Formula  Symmetry  System  Functional  Result
RuRh₈  I4/mmm, No. 139  pair: Rh Ru  PET-MAD, in a cluster expansion on structures that the potential relaxed and DFT didn't  fraction of antisite defects at 1000 K (ML potential cluster expansion) 88.9 %; chemical ordering energy from a cluster expansion fitted to a machine-learning potential 8 meV/atom
CuPSe  Pnma, No. 62  -  r2SCANh  cell volume per atom 19.3 Å³/atom
MnF₄  P1̄, No. 2  -  HSE06  magnetic moment per atom 0.00 Bohr magnetons per atom
Cs₃PO₄  Pmmn, No. 59  -  PBE  cell volume per atom 23.0 Å³/atom